DFT results

r²SCAN predicts that Al3AuGe2Sr3 in P-62m has an ε′(633 nm) of 6.1 and an ε″(633 nm) of 27. r²SCAN predicts that Be2F5Na in C2 has a splitting of the top two valence bands of 0.38 eV.